Computed values

DFT (PBEsol) run on cubic Cu₇Fe (Fm-3m) (remark: not the ground state) finished: net magnetization = 0.31 μ_B/atom
HSEsol run on GaAl3As4 (R3m), -3% biaxial strain in the (0001) plane, other dimensions held finished: computed energy band gap = 1.73 eV [experiment: unstrained Ga0.25Al0.75As (alloy, F-43m): band gap 2.0 eV (300 K, indirect, Schottky barrier photoresponse)]
MS1 run on orthorhombic SnBr₂ (Pnma), uniaxially strained by -3% along [001] finished: m_e* = 0.56 m_e
r2SCAN+rVV10+SOC run on orthorhombic TiCu₆Al₅ (Cmmm) finished: DOS near E_F (about ±0.4 eV) = 0.407 states/eV per atom